Compound & Space group & Functional & Enthalpy of formation [eV/atom] \\
\hline
tetragonal ScNb2Al & P4/mmm & DFT (PBEsol) & -0.14 \\